DFT results

compound; case; method; remark; result
polar o-ZrO₂ with 6.25% of the cations replaced by Ce; (111) film, biaxial strain ε = +3%, one quasi-random cation arrangement in a Zr₃₀Ce₂O₆₄ cell; PBEsol; not checked against measurements; "⟨ε^S⟩, static relative permittivity 35.7; static dielectric constant normal to the film at fixed strain 36.5; average high-frequency dielectric constant ε_∞ 5.64; static relative permittivity ε_r along the long axis a at constant strain 24.9; low-frequency dielectric constant along [010], clamped cell 37.4; static dielectric constant along the polar c axis at fixed strain 44.7"
perovskite SrHfO3 with 1 Nb for Hf and 1 N for O in 8 formula units; lowest arrangement found, stress-free, space group P1, pseudocubic axes a ≤ b ≤ c, single domain at 0 K and fixed strain; PBEsol; "the same calculation in r2SCAN+rVV10 missed its lab check; the cell is polar, so this may be a frozen ferroelectric's response"; "orientationally averaged static dielectric constant 33.9; static relative permittivity along the a axis 36.3; b-axis static k value 34.0; static permittivity ε_c 31.3"
polar Pca2₁ ZrO₂ with cation-site fractions of 12.5% Gd and 12.5% Ta; fully relaxed Zr₂₄Gd₄Ta₄O₆₄ supercell, one special quasi-random structure; r2SCAN+rVV10; -; "⟨ε^S⟩, static relative permittivity 26.8; static relative permittivity ε_r along the long axis a at constant strain 22.3; low-frequency dielectric constant along [010], clamped cell 29.0; static dielectric constant along the polar c axis at fixed strain 29.2"
SrTiO₃ in its perovskite form; (001) film clamped to the lattice of LaNiO3, space group I4cm, pseudocubic axes a ≤ b, single domain at 0 K and fixed strain; LDA; "the same calculation in r2SCAN+rVV10 missed its lab check; the cell is polar, so this may be a frozen ferroelectric's response; omits the quantum motion that keeps real SrTiO3 non-polar"; "orientationally averaged static dielectric constant 75.6; static ε_r perpendicular to the film surface 64.6; static relative permittivity along the a axis 81.1; b-axis static k value 81.1; static permittivity ε_c 64.6"
Co-doped, O-deficient tetragonal ZrO₂ (P42/nmc) with Co on 6.25% of cation sites and compensating vacancies on 3.12% of O sites; fully relaxed Zr₃₀Co₂O₆₂ supercell, one special quasi-random structure; PBEsol; the same calculation in r2SCAN+rVV10 missed its lab check; "⟨ε^S⟩, static relative permittivity 44.6; lowest principal static dielectric constant at constant strain 22.1; intermediate principal static dielectric constant (strain-clamped) 52.6; greatest principal value of the static relative permittivity tensor at zero strain change 59.2"
polar orthorhombic (Pca21) ZrO2 with Gd on 6.25% of the cation sites, Ga on 6.25% of the cation sites and compensating vacancies on 3.12% of the O sites; stress-free, one quasi-random Zr28Gd2Ga2O62 cell; r2SCAN; -; "⟨ε^S⟩, static relative permittivity 37.6; static relative permittivity ε_r along the long axis a at constant strain 21.0; low-frequency dielectric constant along [010], clamped cell 27.5; static dielectric constant along the polar c axis at fixed strain 64.2"
polar orthorhombic HfO₂ (space group Pca2₁); (111) layer biaxially strained by -1%; PBEsol; not checked against measurements; "⟨ε^S⟩, static relative permittivity 21.6; static dielectric constant normal to the film at fixed strain 22.4; average high-frequency dielectric constant ε_∞ 5.14; static relative permittivity ε_r along the long axis a at constant strain 19.3; low-frequency dielectric constant along [010], clamped cell 23.8; static dielectric constant along the polar c axis at fixed strain 21.6"
Ti-doped monoclinic Hf₀.₅Zr₀.₅O₂ (P21/c) with 25% of cation sites substituted; fully relaxed Hf₁₂Zr₁₂Ti₈O₆₄ supercell, one special quasi-random structure; r2SCAN+rVV10; -; "⟨ε^S⟩, static relative permittivity 22.8; lowest principal static dielectric constant at constant strain 17.1; intermediate principal static dielectric constant (strain-clamped) 23.8; greatest principal value of the static relative permittivity tensor at zero strain change 27.5"
rutile TiO2; (100) film strained 25% of the way to the lattice of SnO2, space group Pnn2, the ideal rutile cell's axes, single domain at 0 K and fixed strain; LDA; "the same calculation in r2SCAN+rVV10 missed its lab check; functionals disagree on how polar it is; the cell is polar, so this may be a frozen ferroelectric's response; undoped rutile TiO2 comes out much too soft"; "orientationally averaged static dielectric constant 473; static ε_r perpendicular to the film surface 226; static relative permittivity along the a axis 226; b-axis static k value 363; static permittivity ε_c 830"
In-Ta co-doped m-HfO₂ (P21/c), 6.25 cat% In and 6.25 cat% Ta; fully relaxed Hf₂₈In₂Ta₂O₆₄ supercell, one special quasi-random structure; r2SCAN+rVV10; -; "⟨ε^S⟩, static relative permittivity 17.8; lowest principal static dielectric constant at constant strain 14.5; intermediate principal static dielectric constant (strain-clamped) 18.7; greatest principal value of the static relative permittivity tensor at zero strain change 20.2"
polar orthorhombic (Pca21) ZrO2 with In on 6.25% of the cation sites and compensating vacancies on 1.56% of the O sites; (001) film at +2% biaxial strain, one quasi-random Zr30In2O63 cell; PBEsol; not checked against measurements; "⟨ε^S⟩, static relative permittivity 28.5; static dielectric constant normal to the film at fixed strain 30.0; average high-frequency dielectric constant ε_∞ 5.46; static relative permittivity ε_r along the long axis a at constant strain 23.3; low-frequency dielectric constant along [010], clamped cell 32.1; static dielectric constant along the polar c axis at fixed strain 30.0"
monoclinic (P21/c) ZrO2 with Mg on 6.25% of the cation sites and compensating vacancies on 3.12% of the O sites; clamped to the polar phase's (111) plane at +2% biaxial strain, in its own lowest orientation, one quasi-random Zr30Mg2O62 cell; r2SCAN+rVV10; not checked against measurements; "⟨ε^S⟩, static relative permittivity 20.9; static ε_zz at fixed strain, z along the film normal, the long axis at about 55° and the twofold axis at about 55° to z, and z within the obtuse angle 20.4; average high-frequency dielectric constant ε_∞ 4.87; lowest principal static dielectric constant at constant strain 18.2; intermediate principal static dielectric constant (strain-clamped) 21.3; greatest principal value of the static relative permittivity tensor at zero strain change 23.3"